Computed values

Q: What does DFT-r2SCAN give for lanthanum titanium nitride (LaTiN₂) in Pmmn, orthorhombic?
A: The lowest plasma frequency of any direction is 3.07 eV, the highest plasma frequency of any direction is 3.90 eV, the plasma frequency along a is 3.90 eV, the plasma frequency along b is 3.77 eV, the plasma frequency along c is 3.07 eV and the root-mean-square Fermi velocity is 4.21 10⁵ m/s.

Q: What does r²SCAN+rVV10 give for the (3 1 -1) surface of (NO)F·3HF in Cc, monoclinic?
A: The surface energy is 0.19 J/m2.

Task: estimate the PBEsol with the coupling to phonons result for intermetallic TiAl₇ in P4/mmm, tetragonal.
Answer: Sommerfeld coefficient γ 20.19 mJ/(mol K²)

Task: estimate the DFT-r2SCAN result for MgBe₂Ti₅CN₆ in R3m, rhombohedral.
Answer: magnetic moment 0.00 μB/atom